β-Si3N4(10-10) with 4.5 NH2/nm² and 4.5 NH/nm², band of the symmetric N-H stretch of hydrogen-bonded NH2 bonded to Si (4 modes per cell) at the reacting site before the step N-H* + Hf(NMe2)4 → N-Hf(NMe2)3* + HNMe2, 1.3 nm² supercell; rev-vdW-DF2; mean length of the bonds involved in the stretch: 1.027 Å
hydroxylated α-cristobalite SiO2(101) (single silanols, 4.9 OH/nm²), band of the O-H stretch of weakly hydrogen-bonded OH bonded to Si (the higher in wavenumber of 2 such; 3 modes per cell) at the reacting site before the step O-H* + SiMe3Cl → O-SiMe2Cl* + CH4, 1.6 nm² supercell; DFT-PBEsol; mean length of the bonds involved in the stretch: 0.979 Å
amorphous InGaZnO4 surface with 6.9 OH groups per nm², band of the antisymmetric C-H stretch of CH3 bonded to Sn (4 modes per cell) at the reacting site after the step O-SnMe3* + H2O → O-SnMe2(OH)* + CH4 (earlier: SnMe4 binds at O-H and loses Me as CH4), 1.2 nm² supercell; rev-vdW-DF2 (remark: one small patch, and a learned potential made the glass; the product may have lower forms); mean length of the bonds involved in the stretch: 1.099 Å
hydroxylated monoclinic HfO2(-111), with 2.3 terminal OH and 2.3 bridging OH per nm², band of the O-H stretch of hydrogen-bonded OH bonded to two Hf (the highest in wavenumber of 3 such; one mode per cell) at the reacting site after the step O-H* + TaCl5 → O-TaCl4* + HCl, 1.3 nm² cell; DFT-PBEsol (remark: the product may have lower forms); mean length of the bonds involved in the stretch: 0.998 Å
bare Ru(0001), band of the antisymmetric Mo-O stretch of O bonded to Mo and Ru (one mode per cell) at the reacting site before the step MoO2Cl* → MoO2* + Cl* (earlier: MoO2Cl2 dissociates at its bond to Cl), 1.0 nm² cell; rev-vdW-DF2; mean length of the bonds involved in the stretch: 1.789 Å
hydroxylated (0001) surface of α-Al2O3 at a bridging OH coverage of 15.3 nm⁻², band of the O-H stretch of weakly hydrogen-bonded OH bonded to two Al (2 modes per cell) at the reacting site before the step O-H* + (O)2MoF4* → (O)3MoF3* + HF (earlier: MoF6 binds at O-H and loses F as HF, then the grafted group loses F as HF to another O-H), 1.4 nm² supercell; DFT-PBEsol; mean length of the bonds involved in the stretch: 0.973 Å
bare iridium (111) substrate, band of the Zn-C stretch of CH2 bonded to C and Zn (one mode per cell) at the reacting site after the step ZnEt2 → ZnEt* + Et*, 1.0 nm² supercell; DFT-PBEsol (remark: the product may have lower forms); mean length of the bonds involved in the stretch: 1.950 Å